First-principles data

Crystal; System; Functional; Remark; ¹⁷O quadrupole coupling C_Q (eQV_zz/h) [MHz]
amorphous In-Ga-Zn oxide (In:Ga:Zn = 3:1:1); "O atom (bonded to 3 In and 1 Ga; to 2 In and 1 Ga without the defect; 2.40 Å from the defect) at interstitial H (charge -1; as a hydroxyl; nearest metals Ga at 2.4 Å, Ga at 2.4 Å, In at 3.0 Å, In at 3.0 Å and Zn at 3.3 Å)"; HSE06 on r2SCAN geometries; "such values missed their lab check; a learned potential made the glass; metals trap two of the electrons, and in HSE06 such forms are almost never as stable as charge +1; includes a lasting rearrangement of the glass"; 2.96
amorphous Ga-Zn oxide (Ga:Zn = 2:1); "O atom (bonded to 2 Ga and 1 Zn; 3.67 Å from the defect) at an O vacancy with one H 2.8 Å away (charge -1; as H on metal; the missing O was bonded to 2 Ga and 1 Zn; the metals nearest to the vacant site are Ga at 1.5 Å, Ga at 1.5 Å, Zn at 2.6 Å, Ga at 3.5 Å and Zn at 3.5 Å)"; LAK on r2SCAN geometries; "such values missed their lab check; a learned potential made the glass; metals trap two of the electrons"; 4.03
amorphous ternary oxide containing indium and zinc in a mole ratio of 1 to 3; O atom (bonded to 4 Zn at 1.92 to 2.04 Å), pristine structure from quench run 6; r2SCAN with semicore states; "such values missed their lab check; a learned potential made the glass"; -1.48
amorphous ternary oxide containing indium and zinc in a mole ratio of 1 to 5; O atom (bonded to 1 In and 3 Zn at 1.97 to 2.15 Å), pristine structure from quench run 5; LAK on r2SCAN geometries; "such values missed their lab check; a learned potential made the glass"; -2.06